Simulation summary

Calculations on C4F12P2 in P-1 (at 1 GPa) with rVV10 yield a lowest Γ-point phonon frequency excluding acoustic modes (imaginary reported as negative) of 33.06 cm^-1.
Calculations on intermetallic NbCo2Zn in Fm-3m (+2.4% (001) biaxial strain) with DFT-r2SCAN yield a magnetic moment per atom of 0.27 μ_B/atom.
With r2SCAN+D3(BJ), we obtain for Rb4Pd2Se3S in Cm (remark: doubtful: it includes the strain energy of another functional's geometry) a formation energy per atom of -1.07 eV per atom.
With DFT-r2SCAN, we obtain for intermetallic LaZnGa2Al4 in P4/mmm an electron-phonon resistivity at 300 K of 19.1 uOhm cm.
With PET-MAD-S 1.6 (machine-learned potential), we obtain for Zn6S5Se in P3m1 a formation energy per atom of -0.99 eV per atom.
With DFT-HSE06, we obtain for ordered Cs0.5Li2.5Bi in P3m1 (remark: without LO-TO splitting) a maximum zone-center phonon frequency (no LO-TO splitting) of 435 cm^-1.
Calculations on MnCo2S4 (manganese cobalt sulfide) in P-1 with DFT-HSE06 (remark: not the ground state) yield a largest atomic spin magnetic moment of 1.934 μB.
Calculations on Ta3Mn2Fe in P4/mmm with DFT-HSE06 (remark: doubtful: the cell isn't fully relaxed) yield a formation energy per atom of 0.29 eV per atom.
Calculations on Cs2H2SSe in Pm with DFT-r2SCAN yield a Cs-site bond length averaged over the 10 nearest neighbours of 3.613 angstrom.
With DFT (LDA), we obtain for intermetallic Y3PdAg2 in P4/mmm (at 1 GPa) a near-Fermi-level density of states (DOS, window half-width ≈ 0.2 eV) of 0.727 states/eV per atom.
Calculations on LaTi2Si2C in P4/mmm with PET-OMAD-S (machine-learned potential) yield an arithmetic mean of the Voigt and Reuss shear moduli of 80.71 GPa, a polycrystalline Young's modulus (Hill) of 198.3 GPa, a single-crystal elastic constant C11 of 253.8 GPa, a single-crystal elastic constant C12 of 80.66 GPa, a single-crystal elastic constant C13 of 56.25 GPa and a single-crystal elastic constant C33 of 209.4 GPa.
With DFT-HSE06, we obtain for intermetallic ZrPdIn in Cmcm (remark: doubtful: it includes the strain energy of another functional's geometry) a formation energy per atom of -0.69 eV per atom.